* SnBi₂CaO₆ [R3̄]: AM05 effective mass of electrons 0.58 mₑ
* Cd4TeSeS2 [Cm]: revPBE effective mass of electrons 0.09 mₑ
* SnMgO₂ [P4mm], using the CdSnO₂ cell parameters: DFT (LDA) effective mass of electrons 0.48 mₑ
* rocksalt potassium bromide [Fm3̄m]: rSCAN effective mass of electrons 0.38 mₑ [measured: electron mass = 0.7 m_e (polaron mass, cyclotron resonance)]
* B2Al3P2As3 [Imm2]: revPBE+D3(BJ) effective mass of electrons 0.36 mₑ
* Cd₄S₃Se [P3m1]: optB88-vdW effective mass of electrons 0.09 mₑ
* GeSi₇C₈ [P3m1], -1% strain applied along the [0001] axis: DFT-PBEsol effective mass of electrons 0.35 mₑ
* AlTaO4 [Pbcn], -0.5% biaxial strain in the (001) plane: DFT (LDA) (remark: doubtful) effective mass of electrons 0.83 mₑ
* Mo₃WS₈ [Pmm2], +3% biaxial (010) strain at constant perpendicular cell length: optB86b-vdW effective mass of electrons 0.59 mₑ
* Ga₂InScO₆ [R3]: DFT-r2SCAN effective mass of electrons 0.31 mₑ
* Al₂GaYN₄ [P4̄2m]: revPBE effective mass of electrons 0.24 mₑ
* Na₄H₃F [Pm3̄m], +1% strain along [110], no Poisson relaxation: DFT-PBEsol effective mass of electrons 0.46 mₑ
* 8H-zinc sulfide: DFT-r2SCAN effective mass of electrons 0.20 mₑ [measured: ZnS (hexagonal (C6v)): electron mass = 0.28 m_e (single crystal)]
* SiC₃ [Imm2], +3% strain applied along the [100] axis: GFN1-xTB (tight binding) effective mass of electrons 0.72 mₑ
* SnGeSi₂O₈ [Pmmm], +2.4% strain applied along the [010] axis: DFT (LDA) effective mass of electrons 0.29 mₑ
* ZrAl₂PbO₆ [R32]: DFT-PBE effective mass of electrons 1.33 mₑ